Computed values

According to r2SCAN ΔSCF on r2SCAN+rVV10 geometries, an N atom (bonded to 2 H and N, and to Hf of the surface) of intact adsorbed N2H4 on pristine monoclinic HfO2(-111) (coverage 0.76 × 10¹⁴ cm⁻²) (remark: not checked against measurements) has a core-level N 1s binding-energy shift (relative to N bonded to 2 H and N in gaseous N2H4) of 1.13 eV, an initial-state part of the N 1s shift (relative to N bonded to 2 H and N in gaseous N2H4) of 3.02 eV and a final-state (screening) part of the N 1s shift (relative to N bonded to 2 H and N in gaseous N2H4) of -1.89 eV.